{"formula": "Ge4SSeTe2", "sg": "Pm", "xc": "rev-vdW-DF2", "cell volume per atom [Å^3/atom]": 25.2}
{"formula": "GeReS2Se2", "sg": "P3m1", "xc": "rev-vdW-DF2", "cell volume per atom [Å^3/atom]": 20.2}
{"formula": "Ga3SbS4", "sg": "I4/mmm", "case": "-4.5% biaxial strain in the (001) plane, other dimensions held", "xc": "GGA-PBEsol", "remark": "doubtful", "DOS within ~0.2 eV of EF [states/eV per atom]": 0.424}
{"formula": "indium aluminum phosphide (In3AlP4)", "sg": "P-43m", "case": "+2.4% biaxial strain in the (001) plane", "xc": "r²SCAN+D3(BJ)-ATM", "softest optical mode frequency at q = 0 (negative if unstable) [cm⁻¹]": 70.83, "ε∞ (isotropic average)": 9.036}
{"formula": "VZr3CN3", "sg": "Amm2", "xc": "GGA-PBE", "magnetic moment [μ_B/atom]": 0.10}
{"formula": "Ge2SiN4", "sg": "I-42d", "case": "-2% biaxial strain in the (001) plane", "xc": "GGA-PBEsol", "out-of-plane strain normal to (001) [%]": 2.288}
{"formula": "zirconium iron tin carbide (Zr3Fe6Sn2C)", "sg": "P-3m1", "xc": "SevenNet-l3i5 (machine-learned potential)", "softest optical mode frequency at q = 0 (negative if unstable) [cm⁻¹]": -143.2}
{"formula": "AlB4N3As2", "sg": "Cm", "xc": "GGA-PBEsol", "density [g/cm3]": 4.301, "average distance from each atom to its closest neighbor [Å]": 1.714, "lattice constant a [Å]": 11.50, "lattice constant b [Å]": 2.639, "lattice constant c [Å]": 8.562, "lattice angle β of the conventional cell [°]": 128.9}